Computed values

Q: What does r²SCAN give for Ca2MoCu (space group P4/nmm)?
A: The mass per unit volume is 3.97 g/cm3, the E_hull (compound itself excluded from the hull) is 326 meV/atom, the crystal binding energy relative to isolated atoms is 3.16 eV atom⁻¹ and the Fermi-level density of states is 0.59 per eV per atom.